Within HSE06, monoclinic (P21/c) HfO2 with Nd on 18.8% of the cation sites and compensating vacancies on 4.69% of the O sites (stress-free, one quasi-random Hf26Nd6O61 cell) (remark: not checked against measurements; 4f levels left out) is found to have a computed electronic band gap (counting any defect levels) of 5.52 eV.

CH3CH2CO* → CH3CHCO* + H* on Co(0001) was studied in harmonic transition-state theory on rev-vdW-DF2 (remark: this method missed its lab check on barriers), where its log10 of the forward rate coefficient in s⁻¹ at 200 °C equals 8.1, its log10 of the forward rate coefficient in s⁻¹ at 300 °C equals 8.9, its log10 of the forward rate coefficient in s⁻¹ at 400 °C equals 9.5 and its log10 k_b (s⁻¹ per site, unit coverages) at 300 °C equals 8.3.

As replacing Si (As_Si) in alpha-quartz silica (spin magnetic moments of 1 and 0 μB in charge states 0 and -1, respectively) was studied in HSE06 (remark: one charge is never the lowest (negative U)), where its (0/1−) thermodynamic transition level above the valence band edge equals 4.34 eV and its (0/1−) thermodynamic transition level below the conduction band edge equals 3.48 eV.

The reaction O-H* + RuCpEt(CO)2 → O-RuEt(CO)2* + CpH (RuCpEt(CO)2 = dicarbonyl(cyclopentadienyl)(ethyl)ruthenium) on hydroxylated m-ZrO2(-111) with 4.5 bridging OH/nm² (1.33 nm² surface unit cell, gas-phase pressure of 10 Pa) was studied in transition-state theory on ωB97M-V//r²SCAN+rVV10 (remark: r2SCAN+rVV10 missed its lab check on sticking probabilities), where its log10 of the net rate per site in s⁻¹ at 150 °C, ignoring competing reactions equals -14.9, its log10 of the net rate per site in s⁻¹ at 250 °C, ignoring competing reactions equals -11.3, its log10 of the net rate per site in s⁻¹ at 350 °C, ignoring competing reactions equals -9.0 and its log10 of the net rate per site in s⁻¹ at 450 °C, ignoring competing reactions equals -7.3.

Br2 adsorption on OH- and H-covered Si(100)-2×1, one OH and one H per dimer, all OH on the same side of the row (coverage 0.85 per nm², reacted: split into 2 × Br (on Si), 1 Br-Br bond opened) was studied in HSE06-D3//r²SCAN+rVV10 (remark: not checked against measurements; other products may be lower), where its reactive adsorption energy relative to the gas-phase molecule (negative = exothermic) equals -2.94 eV.

a free-standing (001) slab of polar orthorhombic (Pca21) ZrO2 with 6 cation layers (polar axis c, 1×2 cell, with 2 × (OH⁻ added on the positive face and H⁺ added on the negative face), doped with 1 Si for Zr per 53 Å² cell, dopants in the middle layers) was studied in LDA on r²SCAN+rVV10 geometries (remark: not checked against measurements; sensitive to the arrangement of H; its sign can depend on which middle layer the dopants took), where its vacuum-level offset of the doped film minus that of the undoped film (positively polarized surface relative to negatively polarized surface) equals 0.88 eV.

Within r²SCAN+rVV10//rev-vdW-DF2, the reaction cyclo[C(CH2CH2)CHCHCHCH]* → cyclo[C(CHCH2)CHCHCHCH]* + H* on Ru(10-11) (remark: not checked against measurements) is found to have a ΔE_rxn (species adsorbed separately) of -0.83 eV.

Within r²SCAN+rVV10, wurtzite GaN co-doped with Mg (25% of cation sites) and Sn (25% of cation sites) (relaxed lattice parameters and positions (zero stress), one Ga24Mg12Sn12N48 SQS, no configurational averaging) is found to have a mean Z* of N normal to the c axis of -2.61 e and a mean Born dynamical charge of N along [0001] or [001] (c axis) of -2.75 e.

Within r²SCAN+rVV10, polar o-ZrO2 with 6.25% of the cations replaced by Ti ((111)-oriented film at -2% epitaxial strain, biaxial, one Zr30Ti2O64 special quasirandom structure, uniform switching through the t-phase) (remark: this method missed its lab check; real films switch at far lower fields) is found to have an intrinsic switching field from the maximum slope of the energy path, forward of 8.5 MV/cm and an intrinsic E_c from the steepest slope of the path (backward) of 8.1 MV/cm.

polar orthorhombic (Pca21) ZrO2 with Ca on 3.12% of the cation sites and compensating vacancies on 1.56% of the O sites (clamped to the polar phase's (111) plane at +3% biaxial strain, in its own lowest orientation, one quasi-random Zr31CaO63 cell) was studied in r2SCAN (remark: not checked against measurements), where its min(a_pc, b_pc, c_pc) equals 5.141 Å, its intermediate pseudocubic lattice parameter equals 5.156 Å and its longest pseudocubic lattice constant equals 5.352 Å.

Within optB88-vdW//rev-vdW-DF2, C6H6 adsorbed on Mo(110) precovered with 11.4 O per nm² (1.75 nm² cell) (remark: the same calculation in rev-vdW-DF2 missed its lab check on clean surfaces; the layer has a lower arrangement that the search missed; the clean surface's cell may differ in width) is found to have a shift in adsorption energy vs. the clean surface (positive if weaker) of 1.42 eV.

The reaction Br(g) → Br(surface) on aluminum (111) surface, bare before adsorption, with 14.5 × 10¹⁴ Br atoms/cm² adsorbed (A = 0.83 nm² per surface cell) was studied in RPBE//r²SCAN+rVV10 (remark: r2SCAN+rVV10 missed its lab check; a rebuilt layer, which a real surface needn't reach), where its mean ΔE_rxn from zero up to this coverage equals -2.41 eV.

Within r2SCAN, a free-standing (100) slab, 0.66 nm thick, of CoSi (cobalt monosilicide) (P213) (12-atomic-layer slab, both sides Co/Si-terminated and cleaved 0.87 Å above the next Co/Si plane, top side covered by an ordered F overlayer (5.2 atoms nm⁻²), at 300 K, current parallel to the more conductive in-plane <100> axis, atomic-sphere projection) (remark: magnetic here, unlike the bulk, perhaps spuriously; functionals differ widely on its moments) is found to have a ballistic conductance projected onto layer 6 from the top (Si), normalised to the total of 1.0 %, a ballistic conductance projected onto layer 7 from the top (Si), normalised to the total of 1.1 %, a ballistic conductance projected onto layer 8 from the top (Co), normalised to the total of 10.4 %, a ballistic conductance projected onto layer 9 from the top (Co), normalised to the total of 19.0 %, a ballistic conductance projected onto layer 10 from the top (Si), normalised to the total of 3.3 % and a ballistic conductance projected onto layer 11 from the top (Si), normalised to the total of 2.2 %.

rutile-type TiO2 with 1 In on the Ti sublattice and 1 Cl on the O sublattice per 8-formula-unit cell (most stable configuration found, cell and ions fully relaxed, Cm symmetry, ideal rutile axes (a ≤ b)) was studied in r²SCAN+rVV10 (remark: not checked against measurements), where its unit-cell dimension a equals 4.735 Å, its lattice constant b equals 4.736 Å, its lattice parameter c equals 3.027 Å, its volume per formula unit equals 33.84 Å3 and its maximum deviation from 90° of the angles between lattice vectors equals 4.2 °.

Within r2SCAN, zinc interstitial in amorphous TiO2 (charge state q = +2, lowest-energy site per supercell, averaged over supercells) (remark: a learned potential made the glass) is found to have a net atomic charge of Zn from Bader analysis of 1.40 e and a total spin magnetic moment of 0 μB.

an unsaturated bond on a Si atom bonded to three other Si atoms, close to the interface of SiO2 on Si(001) (0.7 Å into the Si from interface 2, total charge +1, reaction: Si-H + H in a bond of the channel → bare Si + H2) was studied in r2SCAN (remark: one path at one site in one model; the reactants have a lower arrangement; only H's modes are counted; the same calculation in HSE06 missed its lab check), where its ZPE correction to the forward barrier (H) equals -0.082 eV, its ΔZPE of the forward barrier for D equals -0.058 eV, its ΔZPE‡_rev (H) equals 0.003 eV, its zero-point contribution to the barrier of the back reaction with deuterium equals 0.002 eV, its zero-point vibrational energy (ZPVE) correction to the energy of reaction, with H equals -0.084 eV and its difference in zero-point energy between products and reactants, with deuterium equals -0.060 eV.

The ligand transfer F* + Al(CH3)3 → CH3* + AlF(CH3)2, which hands CH3 to a top Zn atom (originally bonded to 4 F and 1 O) on fluorinated wurtzite ZnO(10-10), with 11.9 F per nm² (1.34 nm² cell) was studied in r²SCAN+rVV10 (remark: the saddle may be that of another motion; the surface is metastable, as it has a lower form), where its Bader charge on the reacting Zn atom in the transition state equals 1.18 e, its Bader charge on the reacting F atom in the transition state equals -0.87 e, its Bader charge on the reacting Al atom in the transition state equals 2.43 e and its Bader charge on the reacting C atom in the transition state equals -0.57 e.

the gas-phase reaction CH3I → CH3 + I was studied in ωB97M-V//PBE0-D3(BJ), where its enthalpy change for the reaction at 298 K equals 225.7 kJ mol⁻¹.

F at an interstitial site (F_i) in zinc-blende boron phosphide (F-43m) (q = +1) was studied in r2SCAN (remark: rough, as an atom is too loosely held to be harmonic; its structure depends on the supercell's size), where its k_stretch(F–B) for the nearest B equals 7.8 eV/Å², its k_stretch(F–P) for the nearest P equals 12.0 eV/Å², its bond-stretching force constant between fluorine and its 2nd closest phosphorus atom equals 5.4 eV/Å², its bond-stretching force constant between fluorine and its 2nd closest boron atom equals 4.2 eV/Å² and its spring constant for stretching between fluorine and the 3rd closest boron atom equals 3.1 eV/Å².

Within ωB97M(2)//PBE0-D3(BJ), the gas-phase reaction InH2(SiH3) → InH + SiH4 (remark: not checked against measurements) is found to have a ΔH(298 K) of reaction of 21.6 kJ mol⁻¹.

the gas-phase dissociative ionization e⁻ + InMe → In⁺ + CH3 + 2 e⁻ was studied in r²SCAN-D4//ωB97X-D3(BJ) (remark: not checked against measurements), where its thermodynamic threshold energy at 0 K equals 7.93 eV.

Within PBEsol + Boltzmann transport with a constant mean free path, the Ba-Cu-Bi compound BaCuBi (P63/mmc) (r²SCAN geometry) (remark: the same calculation in r2SCAN missed its lab check; without dispersion, so weakly bound layers or chains may lie too far apart; its Fermi surface is small, so slight doping could change this greatly; it has a gap, or nearly one, in some functional, so may be no metal; so anisotropic that a polycrystal's value can lie far from the mean) is found to have an ordinary low-field Hall coefficient R_H for B ∥ a at 295 K (negative for electrons) of -103 ×10⁻¹⁰ m³/C, a normal Hall coefficient at 295 K in a weak magnetic field parallel to c (negative for n-type conduction) of 19.5 ×10⁻¹⁰ m³/C and a direction-averaged ordinary low-field Hall coefficient R_H at 295 K (negative for electrons) of -62.0 ×10⁻¹⁰ m³/C.

Slip by 1/3[2-1-10] on (01-10) in WC (P-6m2) was studied in r2SCAN (remark: not checked against measurements), where its unstable stacking-fault energy, relaxed only along the normal equals 5107 mJ/m², its fraction of the full slip at which the generalized stacking fault energy peaks, relaxed only along the normal equals 0.5 and its peak restoring shear stress from the GSFE curve, normal-only relaxation equals 55.29 GPa.

Within r²SCAN+rVV10//rev-vdW-DF2, the Rh deposition reaction Rh(CH2CHCH2)3 (g) + 29/3 O2 (g) → Rh (s) + 9 CO2 (g) + 37/6 H2 (g) + 4/3 H2O (g) (remark: this method missed its lab check, putting depositions too far uphill) is found to have a reaction energy (electronic) of -38.59 eV, a ΔG_rxn (200 °C, each gas at 1 bar) of -42.49 eV, a ΔG_rxn (300 °C, each gas at 1 bar) of -43.13 eV and a ΔG_rxn (400 °C, each gas at 1 bar) of -43.80 eV.

the yttrium cobalt silicide YCo2Si2 (I4/mmm) was studied in HSE06 (remark: not checked against measurements), where its spin-summed Fermi surface area equals 19.0 Å⁻², its ⟨v_F⟩ equals 7.82 ×10⁵ m/s and its Fermi-level DOS per atom equals 0.224 states/(eV atom).

an isolated pair of neutral Si and Sr atoms (lowest electronic state found, classical scattering by the repulsive part of the potential, by centre-of-mass energy) was studied in scalar-relativistic MP2 (remark: not checked against measurements), where its MTCS at 100 eV equals 3.99 Å², its MTCS at 300 eV equals 2.26 Å², its MTCS at 1000 eV equals 1.07 Å² and its MTCS at 3000 eV equals 0.498 Å².

Within r²SCAN-D4/SMD//B3LYP-D4 with no outer waters, the aqueous equilibrium [Mn(H2O)6]²⁺ + C3H3N2⁻ ⇌ [Mn(C3H4N2)(OH)(H2O)4]⁺ + H2O (ligand, in any protonation state: pyrazole) (remark: the same calculation in ωB97M-V/SMD missed its lab check; the method's mean absolute error on like measurements is 8.8 log units) is found to have a lg K for complex formation at 25 °C of 11.8.

Within r²SCAN+rVV10//rev-vdW-DF2, the CH3CH2C(O)CHCHCHCH/Ni(111) adsorption system (remark: the same calculation in rev-vdW-DF2 missed its lab check) is found to have a ΔE_form with CH4, H2O and H2 gases as the energy reference of 6.46 eV.

the reaction Cu(cyclo[CCHCHCHCH])* → Cu* + cyclo[CCHCHCHCH]* on Al-terminated θ-CuAl2(001) was studied in rev-vdW-DF2 (remark: the saddle has no imaginary mode on a rigid slab; the surface itself rearranges), where its Cu–C distance in the transition state, breaking bond equals 2.59 Å, its transition-state net Bader charge of the adsorbate equals -2.51 e and its ZPE(TS) − ZPE(reactant state) equals 0.00 eV.

Within HSE06, Sc,Ta-codoped polar orthorhombic Hf0.5Zr0.5O2 (Pca2₁) with 6.25% Sc and 6.25% Ta on the cation sites (relaxed lattice parameters and positions (zero stress), one Hf14Zr14Sc2Ta2O64 SQS, no configurational averaging) (remark: not checked against measurements) is found to have an isotropic aggregate bulk modulus, (K_V + K_R)/2 of 208 GPa and a Hill-averaged shear modulus of 112 GPa.

Within HSE06, an O vacancy near the interface of amorphous HfO2 on amorphous InGa3Zn2O8 (6.3 Å into the amorphous InGa3Zn2O8 from interface 1, at a site bonded to 2 Ga + 1 In) (remark: one site in one model; a metastable level; the glass itself may hold the carrier; a nearby site is lower; a lower state of another sort isn't counted; a lower structure may be missing; this method missed its lab check; includes rebonding) is found to have a vertical trap level E_T − E_V(a-InGa3Zn2O8) for charge +1 → +2 of 0.39 eV, an E_rel (q: +1 → +2, after the vertical transition) of 2.37 eV and a total mass-weighted displacement, +2/+1 of 15.6 amu^½ Å.

one Li atom on free-standing pristine monolayer 1H-WS2 (where it lands) was studied in r²SCAN+rVV10 (remark: the spin state depends on the k-mesh), where its Hirshfeld atomic spin moment, Li equals 0.00 μB and its total spin magnetic moment equals 1 μB.